DFT results

CaCdIn₆ [Fm3̄m, #225], wavelength: 633, thickness: 10 by DFT-PBEsol → minimum plasma energy over polarizations 7.50 eV, reflectivity at 633 nm 88 %, plasmonic figure of merit −ε′/ε″ at 633 nm 2.51, L* colour parameter 95, a* -1, color coordinate b* 4
K₂Ba₂Pt [P6₃/mmc, #194], wavelength: 633, thickness: 10 by DFT (r2SCAN) → minimum plasma energy over polarizations 2.21 eV, spectral width of the transparent region above the lowest plasmon frequency 0.00 eV, reflectivity at 633 nm 52 %, plasmonic figure of merit −ε′/ε″ at 633 nm 1.12, L* colour parameter 57, a* 32
TlIBr [I-4m2] by r²SCAN+rVV10 → minimum plasma energy over polarizations 0.13 eV, solar absorptance α_s (flat surface) 60 %, plasmonic figure of merit −ε′/ε″ at 633 nm 0.00, reflectivity at 633 nm 41 %, variation of reflectance R with polarisation at 633 nm 79 points
NaTh2S6 [Pmm2] by r²SCAN+rVV10 → minimum plasma energy over polarizations 0.01 eV, solar absorptance α_s (flat surface) 72 %, plasmonic figure of merit −ε′/ε″ at 633 nm 0.00, reflectivity at 633 nm 15 %, visible light transmittance of a film 200 nm thick 39 %, variation of reflectance R with polarisation at 633 nm 13 points
SrMg₃Tl [P4/nmm, #129], wavelength: 300, thickness: 10 by DFT-PBEsol → minimum plasma energy over polarizations 2.19 eV, reflectivity at 300 nm 75 %, plasmonic figure of merit −ε′/ε″ at 300 nm 2.39, L* colour parameter 88, a* -1, color coordinate b* -3
YCoAlSi [Cmcm, #63], wavelength: 633, thickness: 10 by DFT-PBEsol → minimum plasma energy over polarizations 3.47 eV, reflectivity at 633 nm 45 %, plasmonic figure of merit −ε′/ε″ at 633 nm 0.11, L* colour parameter 70, a* 4, color coordinate b* -4
Mg₂Cu₃Zn [R3̄m, #166], wavelength: 633, thickness: 10 by DFT-PBE → minimum plasma energy over polarizations 7.18 eV, reflectivity at 633 nm 77 %, plasmonic figure of merit −ε′/ε″ at 633 nm 1.48, L* colour parameter 87, a* 3, color coordinate b* 11
Li₂NiGa [F4̄3m, #216] by DFT (r2SCAN) → minimum plasma energy over polarizations 6.93 eV, solar absorptance α_s (flat surface) 26 %, plasmonic figure of merit −ε′/ε″ at 633 nm 1.10, reflectivity at 633 nm 70 %, visible light transmittance of a film 10 nm thick 41 %, variation of reflectance R with polarisation at 633 nm 0 points
Tl2Se2Br [I4/mmm] by r²SCAN+rVV10 → minimum plasma energy over polarizations 0.06 eV, solar absorptance α_s (flat surface) 40 %, plasmonic figure of merit −ε′/ε″ at 633 nm 1.82, reflectivity at 633 nm 69 %, variation of reflectance R with polarisation at 633 nm 64 points
MgAuAl [Pnma, #62], wavelength: 300, thickness: 10 by DFT-PBE → minimum plasma energy over polarizations 5.39 eV
Li₃MgPd₂Ge₂ [R3m, #160] by DFT (r2SCAN) → minimum plasma energy over polarizations 6.76 eV, solar absorptance α_s (flat surface) 25 %, plasmonic figure of merit −ε′/ε″ at 633 nm 4.15, reflectivity at 633 nm 86 %, visible light transmittance of a film 10 nm thick 79 %, variation of reflectance R with polarisation at 633 nm 1 points
Pt3C2O2 [P-31m], wavelength: 1064, thickness: 10 by DFT-PBEsol → minimum plasma energy over polarizations 0.03 eV, ω_p,mid/ω_p,max (principal values) 1, reflectivity at 1064 nm 67 %, plasmonic figure of merit −ε′/ε″ at 1064 nm 1.07, L* colour parameter 67, a* 4